First-principles data

DFT-PBEsol predicts that a neutral Cu-on-Al antisite in ZrCuAl in P-6m2 (36-atom cell) has a density of states within about 0.4 eV of the Fermi level of 0.699 states/eV per atom.